Computed values

At the SevenNet-0 (machine-learned potential) level, P<sub>6</sub>Si<sub>5</sub>Sn in Cm, no. 8 (remark: doubtful: it includes the strain energy of another functional's geometry) shows an enthalpy of mixing ΔH<sub>mix</sub> from the R3m end members SnP and SiP of 29.93 meV/atom.